Simulation summary

Compound, Symmetry, System, Theory, Remark, Result
trigonal In4HgTe3, "P-3m1, trigonal", -, r2SCAN+rVV10, with most of the surface rearranged, Wulff-averaged surface energy 0.264 J/m^2; dominant facet family's share of the equilibrium crystal shape (ECS) area 29 %; Wulff shape flatness 1.35; elongation of the Wulff shape 1; particle sphericity from the Wulff construction 0.93; 5 nm particle formation energy -0.145 eV/atom
ScHf2Ir3, P4/mmm, -, r²SCAN, -, Wulff-averaged surface energy 1.65 J/m^2; Wulff shape flatness 1.08; elongation of the Wulff shape 1; particle sphericity from the Wulff construction 0.91; 5 nm particle formation energy -0.790 eV/atom
monoclinic BeCa2AsP, "C2/m, monoclinic", -, r2SCAN+rVV10, -, Wulff-averaged surface energy 0.86 J/m^2; dominant facet family's share of the equilibrium crystal shape (ECS) area 29 %; Wulff shape flatness 1.16; elongation of the Wulff shape 1.005; particle sphericity from the Wulff construction 0.91; 5 nm particle formation energy -0.998 eV/atom
Li2HgSiSe4, Pmn21, -, r2SCAN+rVV10, -, Wulff-averaged surface energy 0.37 J/m^2; 5 nm particle formation energy -0.752 eV/atom
tetragonal ordered W0.8Mo0.2, "I4/m, tetragonal", face: (3 1 2), r²SCAN, -, Wulff-averaged surface energy 3.54 J/m^2; dominant facet family's share of the equilibrium crystal shape (ECS) area 37 %; Wulff shape flatness 1.02; elongation of the Wulff shape 1; particle sphericity from the Wulff construction 0.95; 5 nm particle formation energy 0.440 eV/atom
orthorhombic BeHg3S4, "Pmn21, orthorhombic", -, r2SCAN+rVV10, -, Wulff-averaged surface energy 0.44 J/m^2; dominant facet family's share of the equilibrium crystal shape (ECS) area 29 %; Wulff shape flatness 1.04; 5 nm particle formation energy -0.364 eV/atom
LiSr2NiN2, Pmmm, -, r²SCAN, -, Wulff-averaged surface energy 0.94 J/m^2; 5 nm particle formation energy -0.502 eV/atom
tetragonal Fe4CaKP4, "P4/mmm, tetragonal", -, GGA-PBEsol, -, Wulff-averaged surface energy 0.934 J/m^2; dominant facet family's share of the equilibrium crystal shape (ECS) area 60 %; Wulff shape flatness 3.76; elongation of the Wulff shape 1; particle sphericity from the Wulff construction 0.71; 5 nm particle formation energy -0.615 eV/atom
rhombohedral Sr4Ba3O7, "R-3m, rhombohedral", -, r2SCAN+rVV10, -, Wulff-averaged surface energy 0.62 J/m^2; dominant facet family's share of the equilibrium crystal shape (ECS) area 100 %; Wulff shape flatness 1; elongation of the Wulff shape 1.01; particle sphericity from the Wulff construction 0.81; 5 nm particle formation energy -2.823 eV/atom
tetragonal ordered Cd0.8Zn0.2Te, "I-4, tetragonal", -, r2SCAN+rVV10, -, Wulff-averaged surface energy 0.38 J/m^2; dominant facet family's share of the equilibrium crystal shape (ECS) area 67 %; Wulff shape flatness 1; elongation of the Wulff shape 1; particle sphericity from the Wulff construction 0.90; 5 nm particle formation energy -0.412 eV/atom
orthorhombic Al6Fe6Ca, "Immm, orthorhombic", -, r²SCAN, -, Wulff-averaged surface energy 1.83 J/m^2; dominant facet family's share of the equilibrium crystal shape (ECS) area 18 %; Wulff shape flatness 1; elongation of the Wulff shape 1.03; particle sphericity from the Wulff construction 0.96; 5 nm particle formation energy -0.035 eV/atom
orthorhombic Nb4O5, "Cmmm, orthorhombic", -, r2SCAN+rVV10, -, Wulff-averaged surface energy 1.463 J/m^2; dominant facet family's share of the equilibrium crystal shape (ECS) area 48 %; Wulff shape flatness 1.82; elongation of the Wulff shape 1.18; particle sphericity from the Wulff construction 0.81; 5 nm particle formation energy -2.271 eV/atom